First-principles data

clean (0001) surface of ruthenium, reaction [CH2O3S]H* + RuO4 → [CH2O3S]ORuO2(OH)* at a full inhibitor layer of methanesulfonic acid (bound by MeSO3H → CH3SO3* + ½ H2; 5.7 per nm²), 1.57 nm² cell | r²SCAN+rVV10 (remark: not checked against measurements; the adsorbed precursor is ionized, so this holds only at about one per cell) | activation barrier from the adsorbed state: 1.31 eV
Si(100)-(2×1) with one OH and one H on each dimer, all OH on the same side of the dimer row, etch step (*Si)2(*SiH)Si(OH) + HCl(g) → (*Si)2(*SiH)SiCl + H2O(g) (HCl replacing OH), 1.18 nm² cell | r²SCAN+rVV10 (remark: this method missed its lab check on barriers) | activation energy from the adsorbed state: 0.59 eV | transition state energy with respect to the separated reactants: 0.06 eV | barrier for the reverse step, starting from the adsorbed products: 0.74 eV
pristine (110) facet of InP, reaction AsH3(g) → AsH2* + H* (dissociative adsorption; AsH2 goes to the In atom and H to the P atom) at two top atoms that surface each other across a trough (bare In and bare P), 1.47 nm² cell | r²SCAN+rVV10 (remark: this method missed its lab check on barriers) | activation energy from the adsorbed state: 0.29 eV | TS energy relative to isolated reactants: -0.36 eV | reverse activation energy: 0.40 eV
β-Si<sub>3</sub>N<sub>4</sub>(0001) with mixed OH/NH termination (6.0 and 6.0 groups per nm², respectively), reaction O-H* + HfCp(OMe)3 → O-Hf(C5H5)(OMe)2* + MeOH (HfCp(OMe)3 = (cyclopentadienyl)trimethoxohafnium), 1.50 nm² cell | r²SCAN+rVV10 (remark: this method missed its lab check on barriers; the slab has a lower form) | activation barrier from the adsorbed state: 0.30 eV | E<sub>TS</sub> relative to the separated reactants: -0.96 eV
clean amorphous HfO<sub>2</sub> surface, etch step CF3I(g) → CF3 (on 1 Hf and 1 O) + I (on 1 Hf) (CF3I breaking its C-I bond), 1.19 nm² cell | RPBE//r²SCAN+rVV10 (remark: not checked against measurements; one patch of a glass that a learned potential made) | activation energy from the adsorbed state: 1.90 eV | transition state energy with respect to the separated reactants: 1.88 eV | reverse activation energy: 2.47 eV
4H-SiC(0001), with one H on each top Si atom, etch step (*C)3SiH + HF(g) → (*C)3SiF + H2(g) (HF replacing H), 0.98 nm² cell | rev-vdW-DF2//r²SCAN+rVV10 (remark: r2SCAN+rVV10 missed its lab check on barriers; on the hexagonally stacked one of this polytype's two terraces) | activation energy from the adsorbed state: 1.42 eV | TS energy relative to isolated reactants: 1.32 eV | ΔE‡_rev (adsorbed products → TS): 2.63 eV
Cu(111) with 1.1 F per nm² on its terrace, etch step *Cu + *F → CuF(g) (the Cu is an adatom, and takes F from the terrace), 0.88 nm² cell | rev-vdW-DF2//r²SCAN+rVV10 (remark: not checked against measurements) | E<sub>a</sub>: 0.13 eV | barrier for the reverse step, starting from the adsorbed products: 0.19 eV | overall barrier including desorption (largest rise from any state to a later one): 2.37 eV
stepped Si(001)-(2×1) with rebonded SB steps, H-terminated except at the reaction site, reaction CH3* + H* → CH4(g) (recombinative desorption) at the two atoms of the upper terrace's last dimer (Si-CH3 and Ge-H), 4.73 nm² cell | RPBE//r²SCAN+rVV10 (remark: r2SCAN+rVV10 missed its lab check on barriers) | E<sub>a</sub>: 2.34 eV | ΔE‡_rev (adsorbed products): 1.24 eV
GaN(0001), with OH on three in four of the top Ga atoms and H2O on the rest, reaction O-H* + Hf(NMe2)4 → O-Hf(NMe2)3* + HNMe2 (first ligand exchange), 1.05 nm² cell | r²SCAN+rVV10 (remark: this method missed its lab check on barriers; a barrierless path may exist; a lower path may exist; the polar slab has an unscreened field) | activation energy from the adsorbed state: 0.38 eV | E<sub>TS</sub> relative to separated reactants: -0.79 eV
α-cristobalite SiO<sub>2</sub>(101) at a single-silanol coverage of 4.9 groups/nm², etch step (*O)3TiF + H2O(g) → (*O)2TiF(OH)···*OH (H2O adding across the Ti-O back bond; Ti in place of the reacting Si atom), 1.63 nm² cell | HSE06-D3(BJ)//r²SCAN+rVV10 with a CCSD(T) cluster correction (remark: r2SCAN+rVV10 missed its lab check on barriers) | activation energy from the adsorbed state: 0.82 eV | TS energy relative to isolated reactants: 0.16 eV | reverse activation energy: 0.28 eV
bare TiN(100), reaction [C4H9S]* + ZrCl4 → Cl* + [C4H9S]ZrCl3* at a full inhibitor layer of butanethiol (bound by BuSH → C4H9S* + ½ H2; 5.6 per nm²), less one molecule per cell,, 1.78 nm² cell | r²SCAN+rVV10 (remark: not checked against measurements; from a constrained structure, not a true saddle; its electronic state is in doubt; the reference layer relaxed to a lower form) | activation barrier from the adsorbed state: 1.03 eV
slab of Ge(111) whose top-layer atoms are each capped with one H, etch step (*Ge)3GeH + HF(g) + NH3(g) → (*Ge)3GeF + H2(g) + NH3(g) (HF replacing H, with NH3 as the proton's relay), 1.25 nm² cell | rev-vdW-DF2//r²SCAN+rVV10 (remark: r2SCAN+rVV10 missed its lab check on barriers) | activation energy from the adsorbed state: 1.14 eV | TS energy relative to isolated reactants: 0.30 eV | ΔE‡_rev (adsorbed products → TS): 0.98 eV
AlN(0001) with θ(NH<sub>2</sub>) = 0.75 and θ(NH<sub>3</sub>) = 0.25 per top-layer Al atom, reaction NH2* + butanal → N=C4H8* + H2O, 1.00 nm² cell | optB88-vdW//r²SCAN+rVV10 (remark: r2SCAN+rVV10 missed its lab check on barriers; a higher saddle may lie on the way; a lower path may exist; a lower, reacted state exists; other bonds change too; the polar slab has an unscreened field) | activation barrier from the adsorbed state: 2.17 eV
amorphous Ta<sub>2</sub>O<sub>5</sub> with 4.7 OH/nm², reaction O-H* + HfI4 → O-HfI3* + HI, 1.27 nm² cell | optB88-vdW//r²SCAN+rVV10 (remark: r2SCAN+rVV10 missed its lab check on barriers; includes a surface proton's move; one patch of a glass that a learned potential made; the slab has a lower form) | activation barrier from the adsorbed state: 0.85 eV
amorphous TiO<sub>2</sub> with 4.1 OH/nm², reaction O-H* + Ru(acac)3 → O-Ru(acac)2* + Hacac (Ru(acac)3 = tris(acetylacetonato)ruthenium), 1.46 nm² cell | r²SCAN+rVV10 (remark: this method missed its lab check on barriers; a lower, reacted state exists; one patch of a glass that a learned potential made; the saddle covers only part of the step) | activation barrier from the adsorbed state: 1.18 eV
bare (110) surface of rutile SnO<sub>2</sub>, ligand transfer O* + SOCl2 → O-SOCl* + Cl*, which hands Cl to a top Sn atom (originally bonded to 5 O), 1.29 nm² cell | rev-vdW-DF2//r²SCAN+rVV10 (remark: not checked against measurements; a barrierless path may exist; a lower path may exist; sensitive to the slab's thickness) | activation energy from the adsorbed state: 0.03 eV | transition state energy with respect to the separated reactants: -0.85 eV | reverse activation energy: 1.49 eV
fluorinated rutile GeO2(110), with 5.6 terminal F and 5.6 bridging F per nm², etch step *GeF2 + HF(g) → *GeF2-F + H (on 1 O) (HF splitting its H-F bond), at a site with one Ge that starts bonded to O at 1.84, O at 1.84, O at 1.86, O at 1.86, F at 1.92 and F at 1.92 Å, 1.07 nm² cell | rev-vdW-DF2//r²SCAN+rVV10 (remark: not checked against measurements; other bonds change too; sensitive to the slab's thickness) | activation energy from the adsorbed state: 2.11 eV | TS energy relative to isolated reactants: 1.84 eV
adsorbate-free α-MoO<sub>3</sub>(010), ligand transfer O* + SF4 → O-SF3* + F*, which hands F to a top Mo atom (originally bonded to 6 O), 1.29 nm² cell | ωB97M-V//r²SCAN+rVV10 (remark: not checked against measurements; a lower path may exist; the slab may be too thin) | activation energy from the adsorbed state: 0.97 eV | transition state energy with respect to the separated reactants: 0.62 eV | reverse activation energy: 0.07 eV | overall barrier height, max(E<sub>j</sub> − E<sub>i</sub>) for state j after state i: 0.97 eV
disordered RuO<sub>2</sub> adlayer on Ru(0001) with surface OH coverage of 3.8 per nm² (model of native RuOx on Ru), reaction O-[C4H12NSi]* + MoCl5 → O-MoCl4* + [C4H12NSi]Cl at a full inhibitor layer of bis(dimethylamino)dimethylsilane (bound by SiMe2(NMe2)2 + H* → SiC4H12N* + C2H7N; 1.9 per nm²), 1.57 nm² cell | optB88-vdW//r²SCAN+rVV10 (remark: not checked against measurements; a structure isn't fully relaxed; from a constrained structure, not a true saddle; its electronic state is in doubt; one patch of a glass that a learned potential made; the adsorbed precursor is ionized, so this holds only at about one per cell; the true top may be higher) | activation barrier from the adsorbed state: 2.69 eV
InF<sub>3</sub>(01-12) surface, ligand transfer F* + AlCl(CH3)2 → CH3* + AlFCl(CH3), which hands CH3 to a top In atom (originally bonded to 6 F), 1.17 nm² cell | RPBE//r²SCAN+rVV10 (remark: r2SCAN+rVV10 missed its lab check on barriers) | activation energy from the adsorbed state: 0.68 eV | transition state energy with respect to the separated reactants: -0.52 eV | barrier for the reverse step, starting from the adsorbed products: 0.37 eV | overall barrier including desorption (largest rise from any state to a later one): 0.72 eV
amorphous WO<sub>3</sub> with an OH density of 4.1 nm⁻², as a model of native W oxide, reaction O-H* + MoCp2H2 → O-MoH2(C5H5)* + CpH (MoCp2H2 = bis(cyclopentadienyl)dihydridomolybdenum), 1.46 nm² cell | optB88-vdW//r²SCAN+rVV10 (remark: r2SCAN+rVV10 missed its lab check on barriers; one patch of a glass that a learned potential made) | activation barrier from the adsorbed state: 0.87 eV | E<sub>TS</sub> relative to the separated reactants: -0.61 eV
unpassivated, adsorbate-free Ge(001) surface, 2×1, reaction SiH4(g) → SiH3* + H* (dissociative adsorption; SiH3 goes to the Sn atom and H to the Ge atom) at neighbouring atoms of two dimers in one row (bare Ge and bare Sn), 2.56 nm² cell | RPBE//r²SCAN+rVV10 (remark: r2SCAN+rVV10 missed its lab check on barriers) | activation energy from the adsorbed state: 0.60 eV | E<sub>TS</sub> relative to separated reactants: 0.84 eV | reverse activation energy: 1.17 eV | overall kinetic barrier (largest cumulative energy climb between any state and a later one): 0.84 eV
bare (001) face of tetragonal-phase SrTiO<sub>3</sub>, terminated by a TiO<sub>2</sub> plane, etch step *OH + *OH → *O + H2O(g) (H2O forming from OH and a neighbouring OH; once the site has reacted with 2 HBr), 1.21 nm² cell | ωB97M-V//r²SCAN+rVV10 (remark: not checked against measurements; the initial surface may have a lower form) | E<sub>a</sub>: 1.09 eV | barrier for the reverse step, starting from the adsorbed products: 0.24 eV
amorphous Al2O3 with 7.2 OH per nm², reaction O-H* + SiH4 → O-SiH3* + H2, 1.11 nm² cell | HSE06-D3(BJ)//r²SCAN+rVV10 (remark: r2SCAN+rVV10 missed its lab check on barriers; a higher saddle may lie on the way; an unconfirmed saddle; includes a surface proton's move; one patch of a glass that a learned potential made; other bonds change too; the slab has a lower form) | activation barrier from the adsorbed state: 0.91 eV
unpassivated, adsorbate-free Ge(001) surface, 2×1, reaction Sb (adatom) + Ge (top layer) → Sb (top layer) + Ge (adatom) (an adatom's exchange into the top layer), 2.56 nm² cell | HSE06-D3(BJ)//r²SCAN+rVV10 (remark: not checked against measurements) | E<sub>a</sub>: 0.71 eV | reverse activation energy: 0.98 eV
amorphous Si<sub>30</sub>B<sub>8</sub>O<sub>72</sub> (borosilicate glass, 4 B : 15 Si), reaction B-O + H2O → B-OH + H-O of one molecule with one B-O bond, at the bond with the lowest transition state found | rev-vdW-DF2 on r²SCAN+rVV10 geometries (remark: barely checked against measurements; the glass is a bond-switching model; probably about 0.2 eV too low, to judge by coupled cluster on molecules) | E<sub>a</sub> (from the molecule's lowest state next to the bond): 0.77 eV
Cl-covered Si(001)-2×1, with one P atom just under the site, reaction SiCl2(g) + Cl* → SiCl3* (insertion in a surface bond) at a surface Si atom, 2.36 nm² cell | RPBE//r²SCAN+rVV10 (remark: not checked against measurements) | reaction barrier referenced to the starting point of the path: 0.68 eV | E<sub>TS</sub> relative to separated reactants: 0.84 eV | reverse activation energy: 1.09 eV | overall kinetic barrier (largest cumulative energy climb between any state and a later one): 1.00 eV
clean (0001) surface of cobalt, reaction C2H3O2* → C2H3O* + O* at a full inhibitor layer of acetic acid (bound by AcOH → C2H3O2* + ½ H2; 6.8 per nm²), 1.47 nm² cell | optB88-vdW//r²SCAN+rVV10 (remark: r2SCAN+rVV10 missed its lab check on layers' densities and losses; other bonds change too) | E<sub>a</sub>: 1.11 eV
Re(0001) with 8.6 F per nm² on its terrace, etch step *ReF3 + *F → ReF4(g) (the Re is an adatom, and takes F from the terrace), 1.05 nm² cell | RPBE//r²SCAN+rVV10 (remark: not checked against measurements) | E<sub>a</sub>: 0.39 eV | barrier for the reverse step, starting from the adsorbed products: 0.77 eV
clean (110) surface of tungsten, reaction [C2H3O2]* + MoOF4 → F* + [C2H3O2]MoOF3* at a full inhibitor layer of acetic acid (bound by AcOH → C2H3O2* + ½ H2; 7.4 per nm²), 1.48 nm² cell | r²SCAN+rVV10 (remark: not checked against measurements; a higher saddle may lie on the way; from a constrained structure, not a true saddle; the adsorbed precursor is ionized, so this holds only at about one per cell) | activation barrier from the adsorbed state: 2.59 eV
amorphous InGaZnO<sub>4</sub> with 6.9 OH/nm², reaction O-H* + O-GaMe2* → (O)2GaMe* + CH4 (later ligand exchange; following O-H* + GaMe3 → O-GaMe2* + CH4; the grafted Ga is bonded to two O of the surface), 1.16 nm² cell | ωB97M-V//r²SCAN+rVV10 (remark: r2SCAN+rVV10 missed its lab check on barriers; one patch of a glass that a learned potential made; other bonds change too) | E<sub>a</sub>: 1.33 eV | ΔE‡_rev (adsorbed products): 0.82 eV | overall energy barrier including desorption (largest rise from any state to a later one): 1.61 eV
bare (010) face of beta-phase Ga<sub>2</sub>O<sub>3</sub>, ligand transfer O* + COCl2 → O-COCl* + Cl*, which hands Cl to a top Ga atom (originally bonded to 3 O), 1.37 nm² cell | r²SCAN+rVV10 (remark: not checked against measurements; the surface is metastable, as it has a lower form) | activation energy from the adsorbed state: 0.26 eV | transition state energy with respect to the separated reactants: -0.76 eV | reverse activation energy: 2.25 eV | overall barrier height, max(E<sub>j</sub> − E<sub>i</sub>) for state j after state i: 0.26 eV